Simulation summary

r2SCAN with HSE06 band edges gives a substitutional silicon impurity at the antimony site (Si_Sb) in AsO5Sb (P2_12_12_1) an ε(0/+) − Ev of 0.96 eV, an Ec − ε(0/+) of 3.01 eV, an ε(-/0) − Ev of 1.79 eV and an Ec − ε(-/0) of 2.17 eV.